Simulation summary

Crystal, Space group, System, Method, Result
Fe5Co3B8, Pmm2, -, HSE06, DOS near E_F (about ±0.4 eV) 0.236 states/eV per atom; spin polarization around the Fermi energy -25.82 %; highest spin magnetic moment among all atomic sites 2.506 μ_B
Au2Ge2La, "P4/nmm, #129", "La_Au^{0} (5-fold site), 30-atom supercell", HSE06, DOS near E_F (about ±0.4 eV) 0.295 states/eV per atom
AuC2Nb4Zn, "P-6m2, #187", "Va_Zn^{0}, 32-atom supercell", BLYP, DOS near E_F (about ±0.4 eV) 0.574 states/eV per atom
Al3Ta2Zn3, "Pmmm, #47", "Al_Ta^{0}, 32-atom supercell", HISS, DOS near E_F (about ±0.4 eV) 0.242 states/eV per atom